[PBEsol] LiNbO3-type ZnSnO3 (R3c), Cd substituting for Sn, 1 in 8: net spin moment of the cell = 1.999 μB, largest spin moment on one atom = 0.168 μB
[r²SCAN+SOC] A15 V3Pt, Ta_V center, on 1 of 24 sublattice sites: density of states within about 0.4 eV of the Fermi level = 1.128 states/eV per atom
[rVV10] P1 S1 Y1 Zn1 (#166), ultrathin sheet, 2-layer stack: cleavage energy = 0.3 J/m2
[v2-sregTM] Ca2 N2 Rh1 (#139): density of states within about 0.2 eV of the Fermi level = 0.683 states/eV per atom
[SCAN] Ba3 Hf1 O7 Zr1 (#63) (remark: doubtful: it includes the strain energy of another functional's geometry): formation energy = -3.6 eV/atom
[r2SCAN] Al2 Co1 La1 Mg1 (#123), Pt_Co center, on 1 of 8 sublattice sites: substitution energy = -1.5 eV
[r2SCAN] (010)-oriented Nb5 Te1 surface (#65), 13.7 Å thin film: calculated band gap = 0.0 eV
[r2SCAN] ordered In0.25Ga0.5Al0.25Sb (#121): lattice constant a = 6.242 Å, lattice constant c = 12.51 Å
[HSE06+D3(BJ)] S1 Se1 Zr1 (#156), N_Se center (site 5 of 5), on 1 of 15 sublattice sites: calculated gap between filled and empty levels = 0.000 eV
[HSE06] Ru2NiCu (P4/mmm), Mn substituting for Cu, 1 in 9 (remark: doubtful: the cells may be in different spin or electronic states, so their differences needn't come from the stated change): density of states within about 0.4 eV of the Fermi level = 0.514 states/eV per atom, net spin moment of the cell = 14.46 μB
[LDA] (110)-oriented Mn1 Ta2 W1 surface (#225), 4.4 Å thin film (remark: doubtful: it includes the strain energy of another functional's geometry): surface energy = 3.3 J/m2
[BEEF-vdW] Al4 Ge2 Ni1 Y1 (#166): density of states within about 0.2 eV of the Fermi level = 0.197 states/eV per atom
[PBEsol] InAl5N4P2 (Cm), neutral Al vacancy (site 5 of 5), 36-atom cell: mean outward shift of the defect site's first shell of neighbours = -0.663 Å, largest shift of a host atom = 1.998 Å
[PBEsol] Sr4Ga12Al15Si (Imm2): density of states within about 0.4 eV of the Fermi level = 0.286 states/eV per atom
[PBEsol] LiTiSi2O6 clinopyroxene (#15): largest spin moment on one atom = 0.686 μB
[r2SCAN] (111)-oriented Ir1 Rh3 surface (#221), 4.4 Å thin film: mean distance to the nearest neighbour = 2.595 Å, distance between the film's outermost nuclei = 2.155 Å, shortest distance between two atoms = 2.595 Å
[r2SCAN] (110)-oriented Cr1 Nb3 surface (#225), 4.5 Å thin film: calculated band gap = 0.0 eV
[vdW-DF2] C2 N3 V1 Zr4 (#44), Va_N^0 center (site 1 of 3), 30-atom supercell, elemental reference states (remark: doubtful: it includes the strain energy of another functional's geometry): formation energy = 2.5 eV
[WC] (110)-oriented Al1 Co1 Y2 surface (#123), 7.2 Å thin film: density of states within about 0.2 eV of the Fermi level = 0.948 states/eV per atom, spin polarisation near the Fermi level = -12.30 %, largest spin moment on one atom = 1.083 μB
[r2SCAN] Cr1 O8 Sb1 Sc2 (#65), Vac_Sc^0 center, 24 atoms/cell: net spin moment of the cell = 0.967 μB
[HSE06] ScIn2Ga2N5 (R3m): calculated widest gap near the Fermi level = 1.621 eV, calculated gap between filled and empty levels = 1.621 eV
[PBEsol] CsUAuSe3 (Cmcm), (110) surface, 4.0 Å film: work function = 3.4 eV
[HSE06] Al11 Mn6 Tl1 (#12), two solute atoms near each other (remark: not the ground state): density of states within about 0.4 eV of the Fermi level = 0.399 states/eV per atom, spin polarisation near the Fermi level = -23.51 %, net spin moment of the cell = 38.49 μB, largest spin moment on one atom = 3.728 μB
[HSE06] N1 Ni2 Si2 Sr1 (#139), Ba_Sr center, on 1 of 5 sublattice sites: density of states within about 0.4 eV of the Fermi level = 0.257 states/eV per atom